Calculated properties

Rb₂SrPbCl₆ in P2₁/c, #14 by r2SCAN+rVV10 -> mean Bader charge (Rb) 0.87 e, mean Bader charge (Sr) 1.62 e, mean Bader charge (Pb) 1.34 e, mean Bader charge (Cl) -0.78 e
TbPtSb in F4̄3m, #216 by r2SCAN meta-GGA -> mean Bader charge (Tb) 1.65 e, mean Bader charge (Pt) -1.41 e, mean Bader charge (Sb) -0.24 e
LaIrAl₄Si₂ in P4/mmm, #123 by r2SCAN meta-GGA -> mean Bader charge (La) 1.44 e, mean Bader charge (Ir) -5.03 e, mean Bader charge (Al) 1.86 e, mean Bader charge (Si) -1.92 e
Hf2RuAu3 in P4mm by r2SCAN meta-GGA -> mean Bader charge (Hf) 1.80 e, mean Bader charge (Ru) -0.81 e, mean Bader charge (Au) -0.93 e
Sr3Cu4As4 in P-3m1 by r2SCAN meta-GGA -> mean Bader charge (Sr) 1.41 e, mean Bader charge (Cu) 0.03 e, mean Bader charge (As) -1.08 e
Cs₄La₃CeTe₈ in R3̄m, #166 by r2SCAN+rVV10 -> mean Bader charge (Cs) 0.76 e, mean Bader charge (La) 1.77 e, mean Bader charge (Ce) 1.73 e, mean Bader charge (Te) -1.26 e
KPtTeO₆ in P312, #149 by r2SCAN meta-GGA -> mean Bader charge (K) 0.90 e, mean Bader charge (Pt) 1.82 e, mean Bader charge (Te) 3.32 e, mean Bader charge (O) -1.01 e
AuZn4 in I4/m by r2SCAN meta-GGA -> mean Bader charge (Au) -0.92 e, mean Bader charge (Zn) 0.23 e
ZrTi₂Ir₂In₃ in Amm2, #38 by r2SCAN meta-GGA -> mean Bader charge (Zr) 1.54 e, mean Bader charge (Ti) 1.43 e, mean Bader charge (Ir) -1.83 e, mean Bader charge (In) -0.25 e
Pb₄O₂SCl₂ in C2/m, #12 by r2SCAN+rVV10 -> mean Bader charge (Pb) 1.25 e, mean Bader charge (O) -1.23 e, mean Bader charge (S) -1.07 e, mean Bader charge (Cl) -0.74 e
NbSe₂IBr in P1̄, #2 by r2SCAN+rVV10 -> mean Bader charge (Nb) 1.57 e, mean Bader charge (Se) -0.28 e, mean Bader charge (I) -0.43 e, mean Bader charge (Br) -0.58 e
Pd₃Al₂ in I4/mmm, #139 by r2SCAN meta-GGA -> mean Bader charge (Pd) -1.29 e, mean Bader charge (Al) 1.93 e
Sc3MgCu4 in R-3m by r2SCAN meta-GGA -> mean Bader charge (Sc) 1.50 e, mean Bader charge (Mg) 1.53 e, mean Bader charge (Cu) -1.51 e
Sc₃Cu₆Ga₅ in Immm, #71 by r2SCAN meta-GGA -> mean Bader charge (Sc) 1.57 e, mean Bader charge (Cu) -0.48 e, mean Bader charge (Ga) -0.37 e
ScAuIn in P6̄2c, #190 by r2SCAN meta-GGA -> mean Bader charge (Sc) 1.61 e, mean Bader charge (Au) -1.65 e, mean Bader charge (In) 0.04 e
C₉H₁₇NO₃ in P1̄, #2 by r2SCAN+rVV10 -> mean Bader charge (C) 0.32 e, mean Bader charge (H) 0.12 e, mean Bader charge (O) -1.22 e, mean Bader charge (N) -1.32 e
Ru₂SnP in Pmmn, #59 by r2SCAN meta-GGA -> mean Bader charge (Ru) -0.18 e, mean Bader charge (Sn) 0.47 e, mean Bader charge (P) -0.11 e
Mg₂TiPd₈ in C2/m, #12 by r2SCAN meta-GGA -> mean Bader charge (Mg) 1.59 e, mean Bader charge (Ti) 1.60 e, mean Bader charge (Pd) -0.60 e
Ca3PtZn8 in R-3m by r2SCAN meta-GGA -> mean Bader charge (Ca) 1.35 e, mean Bader charge (Pt) -1.57 e, mean Bader charge (Zn) -0.31 e
Ba₂Zn₃Al₄Si in P4̄m2, #115 by r2SCAN meta-GGA -> mean Bader charge (Ba) 1.16 e, mean Bader charge (Zn) -0.98 e, mean Bader charge (Al) 0.58 e, mean Bader charge (Si) -1.68 e
RbScInTe₃ in P2₁/m, #11 by r2SCAN+rVV10 -> mean Bader charge (Rb) 0.79 e, mean Bader charge (Sc) 1.69 e, mean Bader charge (In) 0.47 e, mean Bader charge (Te) -0.99 e
Y₃NiGa₂ in Pnma, #62 by r2SCAN meta-GGA -> mean Bader charge (Y) 1.52 e, mean Bader charge (Ni) -1.26 e, mean Bader charge (Ga) -1.64 e
Ti5Fe4Ni in P4/mmm by r2SCAN meta-GGA -> mean Bader charge (Ti) 1.27 e, mean Bader charge (Fe) -1.27 e, mean Bader charge (Ni) -1.26 e
Sr₂RhPt₃In₄ in P4̄m2, #115 by r2SCAN meta-GGA -> mean Bader charge (Sr) 1.45 e, mean Bader charge (Rh) -0.70 e, mean Bader charge (Pt) -1.34 e, mean Bader charge (In) 0.46 e